First-principles data

Ta4Mo (I4/m) by PET-OMAD-S (machine-learned potential) → E_f -0.10 eV atom⁻¹